Calculated properties

Pb2Cd2S3Se (space group R-3m), Te substituting for Se, 1 in 4 | LDA | substitution energy 0.7 eV